DFT results

With r2SCAN+U, we obtain for ferrous sulphite (R3̄, No. 148) an electron effective mass for density of states calculations of 31 m_0, a CB effective density of states at 300 K of 4.3e+21 cm^-3, an energy of the next same-spin conduction band above the lowest conduction band of 0.00 eV, an effective mass of a hole (m*_h) of 32 m_0, a m*_DOS,h of 20 m_0 and an effective density of states in the valence band at 300 K of 2.2e+21 cm^-3.